## AlAs8Ga4In2Sc (space group Pm)
PET-OMat-S (machine-learned potential) results
atomic volume: 26 Å³/atom

## Ca4Ag16Bi3Sb (space group P-43m)
OFR2 results
atomic volume: 21 Å³/atom

## Cd2SSeTe2Zn2 (space group P-4)
PBEsol results
atomic volume: 27 Å³/atom

## B2TiV (space group Pm)
r2SCAN results
atomic volume: 10 Å³/atom

## AgCl6Rb2Rh (space group Fm-3m)
r2SCAN results
atomic volume: 25 Å³/atom

## AlC2GaTa4 (space group P-6m2)
PET-OMAD-S (machine-learned potential) results
atomic volume: 14 Å³/atom

## TiZn6Zr5 (space group Cmmm)
PBEsol results
atomic volume: 17 Å³/atom

## Al3GaGe2O10 (space group Cm)
PBEsol results
atomic volume: 10 Å³/atom

## P4Pd2Sr (space group I4/mmm)
HSE06 results
atomic volume: 19 Å³/atom

## Mn3Pt (space group Pm-3m)
PBEsol results
atomic volume: 12 Å³/atom

## Y5Sc3As2P6 (space group R-3m)
HSE06 results
atomic volume: 22 Å³/atom

## Fe5MnNiPt (space group Amm2)
r2SCAN results
atomic volume: 13 Å³/atom